DFT results

With LAK, we obtain for manganese(II) metasilicate clinopyroxene a single-crystal elastic constant C33 of 129 GPa, a single-crystal elastic constant C44 of 57.7 GPa and a single-crystal elastic constant C66 of 55.0 GPa. With rVV10, we obtain for FeAl (Pm-3m) a single-crystal elastic constant C33 of 254 GPa, a single-crystal elastic constant C44 of 140 GPa and a single-crystal elastic constant C66 of 140 GPa.